Calculated properties

Calculations on PdCu6Al7 (P2/m, #10) with r²SCAN yield a mean bond length between the Pd site and its 8 nearest neighbours of 2.620 angstrom.